First-principles data

formula	symmetry	system	functional	remark	surface energy γ [J/m2]
Ga2NAs (11-20)	#156	5.4 Å thick film	PBEsol+D3(BJ)	doubtful: it includes the strain energy of another functional's geometry	0.86
GaAlAs2	Pmn21	(110) surface, 7.2 Å film	PET-MAD-S 1.6 (machine-learned potential)	-	1.26
Zn2Te3O8 (001)	#15	5.8 Å thick film	SCAN	doubtful: it includes the strain energy of another functional's geometry	0.43
In2GaSb3 (100)	#44	9.0 Å thick film	PET-OMat-S (machine-learned potential)	-	0.37
WMn (010)	#35	8.5 Å thick film	DFT (PBEsol)	-	3.14
nickel trialuminide (11-20)	#166	5.7 Å thick film	DFT (PBE)	-	1.25
Cu2As (001)	#129	17.8 Å thick film	LDA (VWN)	doubtful: it includes the strain energy of another functional's geometry	1.03
Ba3Al2Si2 (100)	#71	4.3 Å thick film	r²SCAN+rVV10	doubtful: it includes the strain energy of another functional's geometry	0.80